According to AM05, InAl5As5Sb in Cm (remark: doubtful) has a CBM effective mass of 0.11 mₑ.
At the r2SCAN level, SrLa2SnO6 in R3 ((0001) in-plane biaxial strain of -1%) shows a CBM effective mass of 0.56 mₑ.